Crystal & Symmetry & Case & Theory & Remark & Result \\
\hline
(010) IrPZr$_{2}$ surface & P2$_{1}$/m, No. 11 & thickness t = 7.6 Å & PBEsol & - & electronic density of states near the Fermi level (within about 0.2 eV) 0.741 states/eV per atom \\
(001) Sc$_{8}$Ta surface & I4/mmm, No. 139 & thickness t = 6.7 Å & HSE06 & - & electronic density of states near the Fermi level (within about 0.2 eV) 1.202 states/eV per atom \\
(11$\bar{2}$0) Hf$_{3}$O surface & P6$_{3}$22, No. 182 & thickness t = 5.5 Å & PBEsol & - & electronic density of states near the Fermi level (within about 0.2 eV) 0.924 states/eV per atom \\
(311) fcc palladium surface & - & thickness t = 8.2 Å & HSE06 & - & electronic density of states near the Fermi level (within about 0.2 eV) 1.083 states/eV per atom \\
(100) Co$_{2}$Pt surface & C2/m, No. 12 & thickness t = 3.9 Å & HSE06 & - & electronic density of states near the Fermi level (within about 0.2 eV) 0.253 states/eV per atom; spin polarization ratio near the Fermi energy -6.35 %; largest atomic spin magnetic moment 2.380 Bohr magnetons \\
Ga$_{3}$MgPt & I4mm, No. 107 & - & PBEsol & - & electronic density of states near the Fermi level (within about 0.2 eV) 0.336 states/eV per atom; arithmetic mean of the Voigt and Reuss shear moduli 31.62 GPa; modulus of elasticity (Hill average) 84.52 GPa; elastic modulus C$_{11}$ 108.0 GPa; elastic modulus C$_{12}$ 78.16 GPa; elastic modulus C$_{13}$ 52.91 GPa \\
(110) PdTaZn$_{2}$ surface & P4/mmm, No. 123 & thickness t = 4.1 Å & HSE06 & doubtful: the k-mesh, or the interpolation on it, may be too coarse & electronic density of states near the Fermi level (within about 0.2 eV) 0.468 states/eV per atom \\
(110) N$_{5}$Nb$_{2}$TiZr$_{2}$ surface & I4mm, No. 107 & thickness t = 8.8 Å & HSE12s & - & electronic density of states near the Fermi level (within about 0.2 eV) 0.254 states/eV per atom \\
Ga$_{3}$Rh$_{2}$RuSc$_{3}$ & P$\bar{6}$2m, No. 189 & - & r2SCAN+SOC & - & electronic density of states near the Fermi level (within about 0.2 eV) 0.710 states/eV per atom \\
Pt3Si & C2/m & (110) surface, 13.6 Å film & r2SCAN+SOC & - & electronic density of states near the Fermi level (within about 0.2 eV) 0.467 states/eV per atom \\
(100) LaNi$_{2}$PSn surface & P4/nmm, No. 129 & thickness t = 4.3 Å & vdW-DF-cx & doubtful & electronic density of states near the Fermi level (within about 0.2 eV) 0.807 states/eV per atom \\
Nb2RhCo & P4/mmm & (110) surface, 5.9 Å film & HSE06 & - & electronic density of states near the Fermi level (within about 0.2 eV) 0.860 states/eV per atom \\
CoAl3 & P63/mmc & (0001) surface, 11.2 Å film & r2SCAN+rVV10 & - & electronic density of states near the Fermi level (within about 0.2 eV) 0.550 states/eV per atom \\
(010) InSn$_{4}$Sr surface & Immm, No. 71 & thickness t = 10.5 Å & r2SCAN & doubtful & electronic density of states near the Fermi level (within about 0.2 eV) 0.407 states/eV per atom \\
Sc5Al3 & I4/mmm & - & LDA & - & electronic density of states near the Fermi level (within about 0.2 eV) 1.016 states/eV per atom \\
IrRhNi2 & I-4m2 & - & r2SCAN+rVV10 & - & electronic density of states near the Fermi level (within about 0.2 eV) 1.224 states/eV per atom; average electron speed at the Fermi level 3.105 10⁵ m/s \\